Crystal, Space group, Functional, Result
tetragonal Ta3Au, No. 123, r²SCAN, mean Bader charge (Ta) 0.47 e; mean Bader charge (Au) -1.41 e
rhombohedral Pd3CuAl4, No. 146, r²SCAN, mean interband ε2 from 800 to 2500 nm 25
rhombohedral Y2Cu16Zn, No. 160, r²SCAN, mean Bader basin volume (Y) 15.0 Å³; mean Bader basin volume (Cu) 13.4 Å³; mean Bader basin volume (Zn) 13.1 Å³
triclinic Li2AgPdF6, No. 1, r²SCAN, net moment 0.0 μB per atom
Ca4Ru2O9, P21/c, r²SCAN, bulk over shear modulus 2.03; longitudinal sound speed 7.21 km/s; transverse sound speed 3.94 km/s; mean sound speed 4.39 km/s; Debye temperature 567 K; minimum lattice thermal conductivity 1.6 W/(m K)
monoclinic CoNiSb4, No. 10, r²SCAN, resistivity times mean free path along worst axis 40.3 ×10⁻¹⁶ Ω m²
orthorhombic ScMg2Cu, No. 63, r²SCAN, volume 20 Å³ per atom
orthorhombic Ti3Fe, No. 63, r²SCAN, plasma frequency 2.37 eV; rms Fermi velocity 1.68 ×10⁵ m/s; resistivity times mean free path 16.2 ×10⁻¹⁶ Ω m²; lowest plasma frequency 1.54 eV; highest plasma frequency 3.44 eV; resistivity times mean free path along best axis 8.47 ×10⁻¹⁶ Ω m²